When Ca2ZnAl7 (space group P4mm, #99) is calculated with r2SCAN, the volume is 20.3 Å³ per atom.
When HfNbIr6 (space group P4/mmm, #123) is calculated with r2SCAN, the volume is 15.1 Å³ per atom.